{"compound": "Cl-covered monoclinic HfO2(-111), 9.2 Cl atoms/nm²", "system": "reaction Hf* + DME(g) → Hf(DME)* (DME = 1,2-dimethoxyethane) at a top Hf atom (originally bonded to 4 O and 3 Cl), lateral cell area of 1.31 nm²", "method": "RPBE//r2SCAN+rVV10", "remark": "not checked against measurements; includes the strain of a crowded layer; may include a rearrangement of the surface", "reaction energy of the ligand's uptake [eV]": -2.80}
{"compound": "gaseous MoBr5⁻", "system": "triplet, anion of: molybdenum pentabromide", "method": "ωB97X-D3(BJ)", "ZPE [eV]": 0.119, "ω_min (harmonic) [cm-1]": 46, "maximum harmonic wavenumber ν̃_max [cm-1]": 325}
{"compound": "gas-phase dissociative ionization e⁻ + GaH2(OEt) → GaH2⁺ + OEt + 2 e⁻", "method": "CCSD(T)//ωB97X-D3(BJ)", "remark": "not checked against measurements; a structure keeps a stray imaginary mode", "Eth (thermochemical, 0 K) [eV]": 11.14}
{"compound": "IrSi", "space_group": "Pnma", "system": "interstitial O, most stable site, O taken from O2 gas", "method": "PBEsol on rescaled r2SCAN geometries", "remark": "not checked against measurements", "energy of solution ΔE_sol (ZPE not included) [eV]": 0.10, "dissolution energy with r2SCAN zero-point correction [eV]": 0.16}
{"compound": "gas-phase TaCl5 + SiCl3 abstraction product complex before separation into TaCl4 and SiCl4", "system": "multiplicity = 2", "method": "PW6B95-D3(BJ)//ωB97X-D3(BJ)", "remark": "not checked against measurements; strong spin-orbit coupling is left out", "298 K enthalpy referenced to the isolated reactants [kJ mol⁻¹]": -88.4}
{"compound": "bare RuAl (110) substrate", "system": "Cl atom (bonded to Mo) of intact adsorbed MoOCl4, θ = 1.00 nm⁻²", "method": "r2SCAN on r2SCAN+rVV10 geometries", "remark": "at best metastable, as a reacted form is lower; a charge-transfer final state, so the main line may lie higher", "QTAIM charge of Cl in the presence of the core hole, including the hole's charge [e]": 0.02, "increase in the adsorbate's Bader electron population with the core hole (an overestimate of the charge transfer)": 0.87}
{"compound": "InGaZnO4", "space_group": "P2/m", "system": "Sn on In's site next to a vacancy of Zn, Ga and Zn ordered in rows, charge 0, spin 1/2, on the In site with 6 O at a mean 2.19 Å, about C1 symmetry, nucleus: O with 1 Ga at 1.89 Å and 1 Zn at 1.99 Å, with the most spin", "method": "r2SCAN on HSE06 geometries", "remark": "this charge is never the stable one; in a test radical the isotropic part was over 25% off the all-electron value", "¹⁷O Fermi contact term [MHz]": -93.7, "¹⁷O anisotropic hfi parameter (A∥ − a)/2 [MHz]": -117}
{"compound": "OH-terminated amorphous Al2O3 (7.2 OH nm⁻²)", "system": "reaction PH2(tBu) → C4H10P* + H* (by P-H scission, with the H going to the surface's O; PH2(tBu) = (tert-butyl)phosphine), lateral cell area: 1.11 nm²", "method": "r2SCAN+rVV10", "remark": "one patch of a glass that a learned potential made; the slab has a lower form", "H–O separation at the saddle point for the bond that forms [angstrom]": 1.16, "P–Al separation at the saddle point for the bond that forms [angstrom]": 2.42, "dTS(P–H) of the bond cleaved in the reaction [angstrom]": 1.80, "lower bound for the imaginary normal-mode frequency of the first-order saddle point [cm-1]": 537}
{"compound": "wurtzite CdS, 180° domain wall, (31-40) wall plane", "system": "IDB* inversion domain boundary, kinks every 3½ unit cells, wall step by motion of these kinks, biaxial strain of -3% normal to the c axis", "method": "r2SCAN+rVV10", "⟨d(Cd)⟩ in the domain interior [angstrom]": 2.510, "average bond length of Cd at the domain wall [angstrom]": 2.506, "mean bond length lav of Cd at the top of the barrier to domain-wall motion [angstrom]": 2.503}
{"compound": "gaseous AsH2⁻", "system": "singlet, anion of: arsenic dihydride", "method": "ωB97X-D3(BJ)", "harmonic vibrational frequency of mode 1 of 3 (ascending order) [cm-1]": 992, "harmonic vibrational frequency of mode 2 of 3 (ascending order) [cm-1]": 2128, "harmonic vibrational frequency of mode 3 of 3 (ascending order) [cm-1]": 2129}
{"compound": "tin replacing one host atom in the outermost plane of the rhodium (110) surface", "method": "RPBE on rescaled rev-vdW-DF2 geometries", "remark": "the same calculation in rev-vdW-DF2 missed its lab check on pure metals; reference state: run without spin, though it may be magnetic", "segregation energy ΔE_seg referenced to a like site 5.2 Å beneath the surface (negative values favour this site) [eV]": -1.55}
{"compound": "Co/Si-terminated CoSi(100) with adsorbed cyclo-CH2CH2CH2CH2CH2", "method": "detailed balance with unit sticking on r2SCAN+rVV10//rev-vdW-DF2", "remark": "the same calculation in rev-vdW-DF2 missed its lab check on binding energies; the slab's lower magnetic state isn't used", "log10 of the desorption rate constant in s⁻¹ at 200 °C": 8.9, "log10 of the desorption rate constant in s⁻¹ at 300 °C": 10.1, "log10 of the desorption rate constant in s⁻¹ at 400 °C": 10.9}
{"compound": "CH2CHCH2 overlayer on NiSi(111) with both Ni and Si exposed", "system": "simulation cell of 1.16 nm² in the surface plane", "method": "optB88-vdW//rev-vdW-DF2", "remark": "not checked against measurements; the surface itself rearranges", "average formation energy per adsorbate with respect to CH4 and H2 gases, 6.0 adsorbates/nm² [eV]": 2.65, "average formation energy per adsorbate with respect to CH4 and H2 gases, 6.9 adsorbates/nm² [eV]": 2.88}
{"compound": "α-quartz silica", "system": "H interstitial defect", "method": "r2SCAN with HSE06 band edges", "remark": "such peaks were too low in GaN", "free-to-bound emission peak (radiative hole capture, initial q = -1) [eV]": 2.40}
{"compound": "*BH3 + *F → *BH2 + *HF on W(110)", "method": "rev-vdW-DF2", "length of the breaking B-H bond in the transition state [angstrom]": 1.78, "forming H-F bond distance at the TS [angstrom]": 1.08, "TS imaginary mode frequency with a frozen slab (absolute value) [cm-1]": 239, "Q_ads^TS (Bader, net) [e]": -1.04, "ZPE correction to the forward barrier [eV]": -0.08}
{"compound": "the reaction Mo(PhEt)2(g) + 32 N2O(g) → Mo(s) + 16 CO2(g) + 10 H2(g) + 32 N2(g)", "system": "PhEt: ethylbenzene", "method": "r2SCAN+rVV10//rev-vdW-DF2", "remark": "this method missed its lab check, putting depositions too far uphill", "reaction energy (electronic) [eV]": -74.01, "free energy of reaction, ΔGr, at 200 °C and a partial pressure of 1 bar for each gas [eV]": -94.02, "free energy of reaction, ΔGr, at 300 °C and a partial pressure of 1 bar for each gas [eV]": -97.52, "free energy of reaction, ΔGr, at 400 °C and a partial pressure of 1 bar for each gas [eV]": -101.11}